## CdPb<sub>3</sub>SSe<sub>3</sub> (space group Imm2), +0.5% biaxial strain in the (001) plane
rVV10 results
atomic volume: 28.4 Å³ per atom

## La<sub>5</sub>P<sub>4</sub>Sb (space group Immm)
PBEsol results
atomic volume: 28.0 Å³ per atom

## AlGaNbTi (space group Pmmm), +1% biaxial strain in the (100) plane
vdW-DF3-opt2 results
atomic volume: 16.0 Å³ per atom

## MgHfF6 (space group Fm-3m)
HSE06 results
atomic volume: 15.7 Å³ per atom

## BaP<sub>2</sub>S<sub>8</sub>Ti (space group P-3), +1.5% biaxial strain in the (0001) plane
PBEsol results
atomic volume: 21.5 Å³ per atom

## CaAuZn2Si (space group I4mm), -2.4% uniaxial strain along [100]
PET-OMAD-S (machine-learned potential) results
atomic volume: 18.0 Å³ per atom

## AsGaIn<sub>4</sub>Sb<sub>4</sub> (space group R3m), at 4.5 GPa
r2SCAN results
atomic volume: 30.1 Å³ per atom

## Zr3PdAl3Ge2 (space group P-62m)
PBEsol results
atomic volume: 17.1 Å³ per atom